## M'-YTaO4, at 5 GPa
DFT (PBE) results
maximum first-shell bond length around yttrium: 2.491 Å
dilatation ΔV/V: -3.471 %